r2SCAN run on InNbTiZn [#47] finished: magnitude of CQ(Nb) = 29.0 MHz, highest ν_NQR(Nb) = 4.72 MHz, Zn-site Vzz = -6.27 ×10²¹ V/m², asymmetry parameter of the electric field gradient at Zn = 0.21, magnitude of CQ(Zn) = 18.5 MHz, highest ν_NQR(Zn) = 5.50 MHz
r2SCAN run on AlGa2Ta [#139] finished: magnitude of CQ(Ga) = 16.4 MHz, highest ν_NQR(Ga) = 8.21 MHz, Al-site Vzz = 4.58 ×10²¹ V/m², asymmetry parameter of the electric field gradient at Al = 0.00, magnitude of CQ(Al) = 16.2 MHz, highest ν_NQR(Al) = 4.87 MHz
r2SCAN+rVV10 run on C20H18I2N2O6Pd [#2] finished: magnitude of CQ(I) = 1181 MHz, highest ν_NQR(I) = 353 MHz
r2SCAN run on Co2Si2Sr [#63] finished: magnitude of CQ(Co) = 47.7 MHz, highest ν_NQR(Co) = 9.91 MHz, Si-site Vzz = 6.06 ×10²¹ V/m², asymmetry parameter of the electric field gradient at Si = 0.59
r2SCAN run on BaGeIn2Mg [#44] finished: magnitude of CQ(Mg) = 3.99 MHz, highest ν_NQR(Mg) = 1.19 MHz, Ge-site Vzz = -11.1 ×10²¹ V/m², asymmetry parameter of the electric field gradient at Ge = 0.17, magnitude of CQ(Ge) = 52.6 MHz, highest ν_NQR(Ge) = 8.74 MHz
r2SCAN run on FeHfZr [#12] finished: magnitude of CQ(Zr) = 13.6 MHz, highest ν_NQR(Zr) = 3.73 MHz, Fe-site Vzz = -3.49 ×10²¹ V/m², asymmetry parameter of the electric field gradient at Fe = 0.62
r2SCAN run on AlCu2InNi2Zr2 [#115] finished: magnitude of CQ(Cu) = 6.03 MHz, highest ν_NQR(Cu) = 3.17 MHz, Al-site Vzz = 0.10 ×10²¹ V/m², asymmetry parameter of the electric field gradient at Al = 0.00, magnitude of CQ(Al) = 0.371 MHz, highest ν_NQR(Al) = 0.111 MHz
r2SCAN run on tetragonal double perovskite GaO6SbSr2 finished: magnitude of CQ(Ga) = 5.99 MHz, highest ν_NQR(Ga) = 3.00 MHz, Sb-site Vzz = 0.32 ×10²¹ V/m², asymmetry parameter of the electric field gradient at Sb = 0.00, magnitude of CQ(Sb) = 4.23 MHz, highest ν_NQR(Sb) = 1.27 MHz
r2SCAN run on BaCaAuSi3 [Fmmm] finished: magnitude of CQ(Ca) = 0.599 MHz, highest ν_NQR(Ca) = 0.128 MHz
r2SCAN run on MgSnSr [#129] finished: magnitude of CQ(Mg) = 1.12 MHz, highest ν_NQR(Mg) = 0.336 MHz, Sn-site Vzz = 5.17 ×10²¹ V/m², asymmetry parameter of the electric field gradient at Sn = 0.00
r2SCAN run on CaGaMg [#62] finished: magnitude of CQ(Mg) = 2.31 MHz, highest ν_NQR(Mg) = 0.661 MHz, Ga-site Vzz = 3.32 ×10²¹ V/m², asymmetry parameter of the electric field gradient at Ga = 0.72, magnitude of CQ(Ga) = 13.7 MHz, highest ν_NQR(Ga) = 7.44 MHz
r2SCAN run on Al2GaNi5 [#65] finished: magnitude of CQ(Al) = 1.75 MHz, highest ν_NQR(Al) = 0.522 MHz
r2SCAN run on BaGe2NiRh [#119] finished: magnitude of CQ(Ni) = 0.517 MHz, highest ν_NQR(Ni) = 0.259 MHz, Rh-site Vzz = -0.79 ×10²¹ V/m², asymmetry parameter of the electric field gradient at Rh = 0.00, Ge-site Vzz = -2.54 ×10²¹ V/m², asymmetry parameter of the electric field gradient at Ge = 0.21
r2SCAN+U run on Cu3MgFe4O12 [Im-3] finished: magnitude of CQ(Mg) = 1.24 MHz, highest ν_NQR(Mg) = 0.373 MHz, Fe-site Vzz = -3.23 ×10²¹ V/m², asymmetry parameter of the electric field gradient at Fe = 0.36, O-site Vzz = -10.1 ×10²¹ V/m², asymmetry parameter of the electric field gradient at O = 0.33
r2SCAN+rVV10 run on OS4Sr5 [#79] finished: magnitude of CQ(S) = 1.78 MHz, highest ν_NQR(S) = 0.900 MHz
r2SCAN run on CaLi2S4Si [#121] finished: magnitude of CQ(S) = 17.2 MHz, highest ν_NQR(S) = 8.78 MHz
r2SCAN+rVV10 run on Rb2BaMgCl6 [P21/c] finished: magnitude of CQ(Ba) = 5.01 MHz, highest ν_NQR(Ba) = 2.52 MHz, Mg-site Vzz = 0.168 ×10²¹ V/m², asymmetry parameter of the electric field gradient at Mg = 0.46, magnitude of CQ(Mg) = 0.809 MHz, highest ν_NQR(Mg) = 0.234 MHz
r2SCAN run on La2SrZn6 [#191] finished: magnitude of CQ(La) = 4.46 MHz, highest ν_NQR(La) = 0.956 MHz, Zn-site Vzz = 8.67 ×10²¹ V/m², asymmetry parameter of the electric field gradient at Zn = 0.22, magnitude of CQ(Zn) = 25.6 MHz, highest ν_NQR(Zn) = 7.60 MHz
r2SCAN+rVV10 run on As2O6S [#18] finished: magnitude of CQ(S) = 8.20 MHz, highest ν_NQR(S) = 4.37 MHz
r2SCAN+rVV10 run on darapskite (Na3(NO3)(SO4)·H2O) finished: magnitude of CQ(S) = 1.16 MHz, highest ν_NQR(S) = 0.666 MHz
r2SCAN run on Ga2MnZr8 [#71] finished: magnitude of CQ(Ga) = 9.88 MHz, highest ν_NQR(Ga) = 5.35 MHz
r2SCAN run on Au4Ba2Ge3Zn [#115] finished: magnitude of CQ(Zn) = 12.9 MHz, highest ν_NQR(Zn) = 3.88 MHz
r2SCAN+rVV10 run on Fr4ZnSb2 [R-3m] finished: magnitude of CQ(Sb) = 132 MHz, highest ν_NQR(Sb) = 39.5 MHz
r2SCAN run on As2BaCu2MnO2Sr [#107] finished: magnitude of CQ(Sr) = 1.83 MHz, highest ν_NQR(Sr) = 0.305 MHz, Mn-site Vzz = 7.39 ×10²¹ V/m², asymmetry parameter of the electric field gradient at Mn = 0.00, magnitude of CQ(Mn) = 59.0 MHz, highest ν_NQR(Mn) = 17.7 MHz